{"compound": "otherwise clean Si(001)-2×1 with its in-plane lattice constant strained by −1.5%", "system": "reaction SiH2* → SiH* + H* (decomposition of an adsorbed fragment; the group's H moves to a surface Si atom that is bonded to its site) bridging neighbouring atoms of two dimers in one row (Si and Si), 2.29 nm² cell", "method": "rev-vdW-DF2//r2SCAN+rVV10", "remark": "not checked against measurements", "reaction energy into the product at the optimal site identified [eV]": -0.55}
{"compound": "amorphous In-Zn oxide (In:Zn = 1:3)", "system": "O atom (bonded to 1 In and 3 Zn; 3.91 Å from the defect) at interstitial H (charge -1; as H on metal; nearest metals Zn at 1.8 Å, Zn at 1.9 Å, In at 2.1 Å, Zn at 2.9 Å and Zn at 3.0 Å)", "method": "LAK on r2SCAN geometries", "remark": "such values missed their lab check; a learned potential made the glass; usually not the lowest form at this charge", "¹⁷O quadrupolar coupling constant C_Q [MHz]": 3.28}
{"compound": "a-SiO2 slab with 4.1 surface OH per nm²", "system": "reaction O-H* + RuO4 → O-RuO3(OH)* at a full inhibitor layer of CF3COOH (bound by CF3COOH + OH* → C2O2F3* + H2O; 3.4 per nm²), 1.45 nm² cell, gas at 10 Pa", "method": "transition-state theory on r2SCAN+rVV10", "remark": "not checked against measurements; one patch of a glass that a learned potential made; the product can fall back, so it assumes a further step that takes 1 s; the slab has a lower form; with estimated vibrations", "lg(r_net / s⁻¹) per site, competing pathways excluded, T = 150 °C": -27.9, "lg(r_net / s⁻¹) per site, competing pathways excluded, T = 250 °C": -24.9, "lg(r_net / s⁻¹) per site, competing pathways excluded, T = 350 °C": -22.8}
{"compound": "InGaZnO4 with an amorphous structure", "system": "In atom (bonded to 5 O and 1 H; to 6 O without the defect; 1.90 Å from the defect) at interstitial H (charge -1; as H on metal; nearest metals In at 1.9 Å, In at 1.9 Å, Ga at 2.8 Å, Ga at 2.8 Å and Zn at 3.2 Å)", "method": "HSE06 on r2SCAN geometries", "remark": "such values missed their lab check, which had only other elements; a learned potential made the glass; usually not the lowest form at this charge; includes a lasting rearrangement of the glass", "¹¹⁵In quadrupolar coupling constant C_Q [MHz]": -80}
{"compound": "bare Cu(100) surface", "system": "ordered monolayer of the phosphonic acid C8H19O3P (R-PO(OH)2 → RPO3* + H2, R = octyl)", "method": "BEEF-vdW on rev-vdW-DF2 geometries", "remark": "not checked against measurements; a small difference, which magnifies errors", "ΔE per added molecule (3.94 → 4.51 molecules/nm², ΔE < 0 favorable) [eV]": 1.6, "ΔE per added molecule (4.51 → 5.26 molecules/nm², ΔE < 0 favorable) [eV]": 5.3}
{"compound": "clean W(110) surface", "system": "reaction C4H9* → C4H8 + H* at a full inhibitor layer of butanethiol (bound by BuSH → C4H9* + S* + ½ H2; 2.7 per nm²), 1.48 nm² cell", "method": "optB88-vdW//r2SCAN+rVV10", "remark": "r2SCAN+rVV10 missed its lab check on layers' densities and losses", "E_a [eV]": 0.31, "ΔE_rxn (adsorbed products) [eV]": 0.02, "energy change of reaction, with the gaseous product released from the surface [eV]": 1.07, "by-product desorption energy [eV]": 1.05}
{"compound": "amorphous Si3N4 with 4.3×10¹⁴ cm⁻² NH2 and 4.3×10¹⁴ cm⁻² NH", "system": "reaction N-H* + HfCl4 → N-HfCl3* + HCl at a full inhibitor layer of benzoic acid (bound by PhCOOH + NH2* → C7H5O2* + NH3; 4.3 per nm²), less one molecule per cell,, 1.16 nm² cell, gas at 10 Pa", "method": "transition-state theory on ωB97M-V//r2SCAN+rVV10", "remark": "not checked against measurements; its edge-sharing tetrahedra may be unusually reactive; one patch of a glass that a learned potential made; the slab has a lower form; with estimated vibrations", "lg(r_net / s⁻¹) per site, competing pathways excluded, T = 150 °C": -11.8, "lg(r_net / s⁻¹) per site, competing pathways excluded, T = 250 °C": -9.9, "lg(r_net / s⁻¹) per site, competing pathways excluded, T = 350 °C": -8.6}
{"compound": "a free-standing (111) film of 5 cation layers cut from monoclinic (P21/c) ZrO2", "system": "at +3% biaxial strain, bare", "method": "PBEsol on r2SCAN+rVV10 geometries", "remark": "not checked against measurements", "surface formation energy (mean of both faces, relative to the equally strained crystal) [J m-2]": 1.36, "total energy referenced to the zero-strain bulk monoclinic phase (space group P21/c) [meV per cation]": 504.5, "E_rel of the parent bulk at equal strain (ref. unstrained bulk m-phase, P21/c) [meV per cation]": 58.6, "abs. face-to-face vacuum-level offset [eV]": 0.00}
{"compound": "one Mn atom on free-standing pristine monolayer GaSe", "system": "at its deepest site", "method": "r2SCAN+rVV10", "d_⊥ from the sheet mid-plane [Å]": 0.00, "Bader effective charge of Mn, positive for electron loss [e]": 0.35, "Hirshfeld spin moment of Mn [μ_B]": 2.99, "total magnetic moment [μ_B]": 3, "closest Mn–Ga distance [Å]": 2.47}
{"compound": "the reaction SiI3N(C(CH3)(NCH(CH3)2))(CH(CH3)2)* → SiI2N(C(CH3)(NCH(CH3)2))(CH(CH3)2)* + I* on Si-terminated CoSi2(111)", "method": "harmonic transition-state theory on r2SCAN+rVV10//rev-vdW-DF2", "remark": "the same calculation in rev-vdW-DF2 missed its lab check on barriers", "log10 of the reverse rate constant in s⁻¹ at 300 °C, per site at unit coverages": -10.0, "log10 of the reactive sticking probability at 300 °C": -4.9}
{"compound": "O vacancy near the interface of a HfO2 and SiO2 bilayer on Si(001), HfO2 outermost", "system": "0.3 Å into the Si from interface 1, the upper (001) face of Si against SiO2, total charge 0, reaction: among the atoms of Si-Si + HCl, a step that breaks Si-Si, Hf-Cl and O-H and forms Si-H, Si-Cl and Si-H", "method": "r2SCAN+rVV10 + transition-state theory with a kT/h prefactor", "remark": "one path at one site in one model; a more direct path may be much lower; an end point may not be fully relaxed; more than one step, with one saddle converged; not checked against measurements", "log10 of the ZPE-corrected forward rate constant in s⁻¹ at 125 °C": -8.5, "log10 of the ZPE-corrected forward rate constant in s⁻¹ at 400 °C": 0.5}
{"compound": "B segregant at the Ti-terminated Mo(110)/TiN(111) coincidence interface", "system": "most stable interstitial site, one solute atom per 0.98 nm², matched at 14:13 surface cells, rotated by 0.8°, TiN strained by 0.2% and -2.7%", "method": "r2SCAN meta-GGA", "remark": "not checked against measurements; an idealized interface, with no sites tried inside the TiN", "segregation energy relative to an interstitial site in bulk Mo (negative = favorable segregation) [eV]": -1.94}